crystal; space group; system; theory; remark; formation energy [eV]
TaSbO₅; Pm, No. 6; neutral Sb_Ta defect, 28-atom supercell, referenced to the pure elements; MACE-MPA-0 (machine-learned potential); doubtful; 5.6
Mg₂AuCu₃; R3̄m, No. 166; neutral Mg_Au defect, biaxial ε_∥ = -0.75% in (0001) ({111} in cubic indices), 24 atoms/cell, μ_i from the pure elements; WC; doubtful: it includes the strain energy of another functional's geometry; 1.0
3C-GaP; -; neutral Ga_P defect, P-rich environment, 32 atoms per supercell; PBE+D3(BJ); doubtful: it includes the strain energy of another functional's geometry; 3.6
GaAlP₂; Pmn2₁, No. 31; neutral V_Ga defect, 32-atom supercell, referenced to the pure elements; DFT-PBEsol; doubtful: it includes the strain energy of another functional's geometry; 4.7
TiSn₂Se₆; R3̄, No. 148; neutral V_Se defect, 36-atom supercell, referenced to the pure elements; PET-OMat-S (machine-learned potential); doubtful: it includes the strain energy of another functional's geometry; 0.4
ScInGa2O6; P-3m1; neutral Sc-on-Ga antisite, 30-atom cell, from the pure elements; MACE-MPA-0 (machine-learned potential); -; -3.8
filled skutterudite LaFe₄P₁₂; -; neutral La_Fe defect, 34-atom supercell, referenced to the pure elements; DFT-PBE; doubtful: it includes the strain energy of another functional's geometry; 5.8
AuSn; Cmcm; neutral Sn vacancy, under -1.5% of biaxial strain in the (11-20) plane, 32-atom cell, Sn-rich; PET-OMat-S (machine-learned potential); -; 0.8
InGaSb₂; P3m1, No. 156; neutral Ga_In defect (site 2 of 3), 36-atom supercell, referenced to the pure elements; DFT (LDA); -; -0.1
ZrSSe; C2/m, No. 12; neutral S_Se defect, 36-atom supercell, referenced to the pure elements; rev-vdW-DF2; -; -0.5
Zr₃Ti₄N₇; C2/m, No. 12; neutral Zr_Ti defect (site 1 of 2), 42-atom supercell, referenced to the pure elements; DFT-r2SCAN; -; 0.0
CdZn3S2Se2; P3m1; neutral Se vacancy (next to 3 Cd and 1 Zn), 32-atom cell, from the pure elements; SevenNet-l3i5 (machine-learned potential); -; 1.7
zinc-blende InAs; F4̄3m, No. 216; neutral V_In defect, As-rich environment, 32 atoms per supercell; DFT-PBE; -; 2.5
Ti₃Co₃Ge₂Si; P3, No. 143; neutral V_Ge defect (next to 3 Co and 6 Ti), 27-atom supercell, referenced to the pure elements; vdW-DF-cx; doubtful: it includes the strain energy of another functional's geometry; 2.9
MgZrInC; P6̄m2, No. 187; neutral Mg_In defect (next to 6 In and 6 Zr), 32-atom supercell, referenced to the pure elements; rev-vdW-DF2; doubtful: it includes the strain energy of another functional's geometry; 1.1
Pt₂Se₃Te; P3̄m1, No. 164; neutral V_Se defect (site 2 of 3), 36-atom supercell, referenced to the pure elements; r2SCAN+rVV10; doubtful: it includes the strain energy of another functional's geometry; 1.9